Compound, Space group, Case, Method, Remark, Result
Ni₃Se₈(101̄1) surface, R3̄, slab: large, r2SCAN, -, r²SCAN adsorption energy of H -0.13 eV; energy of adsorption of OOH (r²SCAN meta-GGA) 4.11 eV; ΔE(H*) − ΔE(OOH*) computed with r2SCAN -4.24 eV
LiFeO₂(101̄3) surface, P6₃mc, -, r2SCAN, perhaps lowered by a distortion, surface energy per unit area 1.10 J m⁻²
corundum-type In₂O₃, -, -, r²SCAN+rVV10, -, area-averaged γ of the equilibrium crystal shape (ECS) 1.63 J m⁻²; percentage of total facet area from the dominant form in the equilibrium morphology 40 %; degree of flatness of the equilibrium particle shape 1.06; particle elongation (Gibbs–Wulff construction) 1; equilibrium crystal shape (ECS) sphericity Ψ 0.96; formation energy at a particle size of 5 nm -1.731 eV per atom
Li₃Mg₃SbAs₂, Imm2, -, HSE06, -, calculated band gap 1.68 eV
Cu₃HgSe₄(110) surface, P4̄3m, -, RPBE, -, E_ads(H) from RPBE -0.23 eV; energy of adsorption of CO (GGA-RPBE) -0.29 eV; RPBE-calculated ΔE_ads(H) − ΔE_ads(CO) 0.06 eV
Li2HoYTe4, P-3m1, -, r²SCAN+rVV10, -, mean atomic volume 28.1 A^3/atom
Mg₂Rh(001) surface, I4/mmm, -, r²SCAN+rVV10, -, surface energy per unit area 0.70 J m⁻²
Lu₂WO₆, P321, -, HSE06, -, calculated band gap 4.56 eV